With r²SCAN, we obtain for orthorhombic Al4InRh6Sn in No. 71 a ρ_calc of 9.13 g/cm3, an E_compound − E_competing phases of 34 meV per atom, an atomisation energy per atom of 5.30 eV per atom and a density of states at the Fermi level of 0.25 per eV per atom.
When NaBiO3 (R-3) is measured, the density is 6.5 g/cm³ (given as relative density). Calculations on orthorhombic NaBiO3 (sodium bismuthate) in No. 62 with r²SCAN yield a ρ_calc of 7.20 g/cm3, an E_compound − E_competing phases of 33 meV per atom and an atomisation energy per atom of 3.62 eV per atom.